Computed values

Compound & Space group & System & Theory & Remark & Result \\
\hline
Sc$_3$GaN & Pm$\bar{3}$m & - & vdW-DF2 & - & electronic density of states near the Fermi level (within about 0.2 eV) 0.506 states/eV per atom \\
Pt5CdP & P4/mmm & - & PBEsol & - & electronic density of states near the Fermi level (within about 0.2 eV) 0.439 states/eV per atom \\
orthorhombic Cd4SSeTe2 & Pmm2 & - & LDA & - & electronic density of states near the Fermi level (within about 0.2 eV) 0.375 states/eV per atom \\
Ir$_2$PdZn$_3$ & Cmmm & - & r2SCAN+rVV10 & - & electronic density of states near the Fermi level (within about 0.2 eV) 0.388 states/eV per atom \\
Ti$_2$Au$_2$NiCuZn$_2$ & P$\bar{4}$m2 & - & HSEsol+SOC & - & electronic density of states near the Fermi level (within about 0.2 eV) 0.454 states/eV per atom \\
Ni$_2$CuIn & P4/mmm & - & SCAN & - & electronic density of states near the Fermi level (within about 0.2 eV) 0.350 states/eV per atom; mean carrier speed at the Fermi energy 4.341 10⁵ m/s \\
MgGa$_2$ & R$\bar{3}$m & - & LDA (VWN) & - & electronic density of states near the Fermi level (within about 0.2 eV) 0.471 states/eV per atom; mean carrier speed at the Fermi energy 9.138 10⁵ m/s \\
ZrNi$_2$Cu & P4/mmm & on the lattice of TiNi2Cu & PBEsol & - & electronic density of states near the Fermi level (within about 0.2 eV) 0.368 states/eV per atom; mean carrier speed at the Fermi energy 4.165 10⁵ m/s; direction-averaged ω$_p$ 4.113 eV; ω$_p$ (basal plane) 4.533 eV; Drude plasma frequency for light polarized along c 3.110 eV; orientationally averaged ρλ figure of merit 14.96 10⁻¹⁶ Ω m² \\
Cu$_3$Sn$_4$ & C2/m & - & SG4 & - & electronic density of states near the Fermi level (within about 0.2 eV) 0.348 states/eV per atom \\
Cu$_2$GaZn$_3$ & P$\bar{4}$m2 & - & GAM & - & electronic density of states near the Fermi level (within about 0.2 eV) 0.369 states/eV per atom \\
ScZrRhCu & F$\bar{4}$3m & - & r²SCAN & - & electronic density of states near the Fermi level (within about 0.2 eV) 0.690 states/eV per atom; mean carrier speed at the Fermi energy 4.272 10⁵ m/s \\
PdPt$_2$Bi$_2$ & R$\bar{3}$m & - & HSE06 & - & electronic density of states near the Fermi level (within about 0.2 eV) 0.336 states/eV per atom; Hill-averaged shear modulus G$_H$ 25.50 GPa; modulus of elasticity (Hill average) 71.37 GPa; elastic constant C$_{11}$ 146.2 GPa; elastic constant C$_{12}$ 116.1 GPa; elastic constant C$_{13}$ 92.14 GPa \\
AuPt$_2$ & P$\bar{3}$m1 & on the lattice of IrPt2 & r²SCAN & - & electronic density of states near the Fermi level (within about 0.2 eV) 1.122 states/eV per atom; mean carrier speed at the Fermi energy 4.312 10⁵ m/s \\
Al$_4$La & I4/mmm & - & r²SCAN & - & electronic density of states near the Fermi level (within about 0.2 eV) 0.476 states/eV per atom; direction-averaged ω$_p$ 5.739 eV; orientationally averaged ρλ figure of merit 11.70 10⁻¹⁶ Ω m²; basal-plane ρλ 13.42 10⁻¹⁶ Ω m²; ρλ along the c-axis 9.302 10⁻¹⁶ Ω m² \\
Ti3Pd3GeSi2 & P-62m & - & PBEsol & - & electronic density of states near the Fermi level (within about 0.2 eV) 0.553 states/eV per atom; Hill-averaged shear modulus G$_H$ 79.92 GPa; modulus of elasticity (Hill average) 208.2 GPa; elastic constant C$_{11}$ 274.1 GPa; elastic constant C$_{12}$ 121.2 GPa; elastic constant C$_{13}$ 140.1 GPa \\
ZrNb3C3 & R3m & - & r2SCAN+SOC & doubtful: the average over energy may be far from the value at the Fermi level itself, and can even change the other way & electronic density of states near the Fermi level (within about 0.2 eV) 0.646 states/eV per atom \\
TaNi$_2$Si$_2$ & I4/mmm & at 10 GPa & HSE06 & - & electronic density of states near the Fermi level (within about 0.2 eV) 0.259 states/eV per atom \\
NbRe$_4$ & I4/mmm & - & r²SCAN & - & electronic density of states near the Fermi level (within about 0.2 eV) 0.853 states/eV per atom; direction-averaged ω$_p$ 7.714 eV; ω$_p$ (basal plane) 8.044 eV; Drude plasma frequency for light polarized along c 7.007 eV; orientationally averaged ρλ figure of merit 5.711 10⁻¹⁶ Ω m²; basal-plane ρλ 5.170 10⁻¹⁶ Ω m² \\
TaSi & P$\bar{6}$m2 & on the lattice of TaAs & HSE06 & - & electronic density of states near the Fermi level (within about 0.2 eV) 0.703 states/eV per atom; mean carrier speed at the Fermi energy 3.710 10⁵ m/s \\
MoZn2Al & P4/mmm & +3% shear strain between [100] and [001] & OFR2 & - & electronic density of states near the Fermi level (within about 0.2 eV) 0.613 states/eV per atom; mean carrier speed at the Fermi energy 3.466 10⁵ m/s; total energy per atom referenced to zero strain 4.263 meV/atom; shear component of the stress tensor 3.169 GPa \\
Mg$_2$AuSn & P4/mmm & - & HSE06 & doubtful & electronic density of states near the Fermi level (within about 0.2 eV) 0.306 states/eV per atom \\
Mo$_4$GaC$_2$As & P$\bar{6}$m2 & on the lattice of V4GaC2As & SOGGA & - & electronic density of states near the Fermi level (within about 0.2 eV) 0.514 states/eV per atom \\
TiV$_2$Mo & Fm$\bar{3}$m & - & PBEsol & - & electronic density of states near the Fermi level (within about 0.2 eV) 1.718 states/eV per atom; mean carrier speed at the Fermi energy 3.670 10⁵ m/s; direction-averaged ω$_p$ 7.430 eV; orientationally averaged ρλ figure of merit 3.859 10⁻¹⁶ Ω m² \\
Mg$_2$In & I4/mmm & - & OFR2 & doubtful & electronic density of states near the Fermi level (within about 0.2 eV) 0.368 states/eV per atom \\
RhSn$_2$ & Fm$\bar{3}$m & -2% biaxial strain in the (001) plane & WC & - & electronic density of states near the Fermi level (within about 0.2 eV) 0.379 states/eV per atom; mean carrier speed at the Fermi energy 8.257 10⁵ m/s; total energy per atom referenced to zero strain 7.986 meV/atom; mean in-plane normal stress in the tension-positive convention -3.095 GPa \\
Heusler TiPd$_2$Sn & Fm$\bar{3}$m & - & WC & - & electronic density of states near the Fermi level (within about 0.2 eV) 0.610 states/eV per atom; mean carrier speed at the Fermi energy 3.435 10⁵ m/s \\
ZnZr$_3$ & P6$_3$/mmc & on the lattice of MgZr3 & r²SCAN & doubtful: the average over energy may be far from the value at the Fermi level itself, and can even change the other way & electronic density of states near the Fermi level (within about 0.2 eV) 1.306 states/eV per atom \\
TiTaSi2 & Pmc21 & - & r²SCAN & - & electronic density of states near the Fermi level (within about 0.2 eV) 0.492 states/eV per atom \\
Be5Sc & P6/mmm & - & r²SCAN & - & electronic density of states near the Fermi level (within about 0.2 eV) 0.257 states/eV per atom; direction-averaged ω$_p$ 5.433 eV; ω$_p$ (basal plane) 5.381 eV; Drude plasma frequency for light polarized along c 5.534 eV; orientationally averaged ρλ figure of merit 11.73 10⁻¹⁶ Ω m²; basal-plane ρλ 11.74 10⁻¹⁶ Ω m² \\
MgPd5 & Cmmm & at 1.5 GPa & vdW-DF-cx & - & electronic density of states near the Fermi level (within about 0.2 eV) 1.011 states/eV per atom \\
MnSeF & P3m1 & - & LDA & - & electronic density of states near the Fermi level (within about 0.2 eV) 0.436 states/eV per atom; mean carrier speed at the Fermi energy 2.652 10⁵ m/s; degree of spin polarisation around E$_F$ 65.03 %; largest on-site spin moment 3.823 Bohr magnetons \\
Ba$_2$CoGa & R3m & - & r2SCAN+rVV10 & - & electronic density of states near the Fermi level (within about 0.2 eV) 1.183 states/eV per atom \\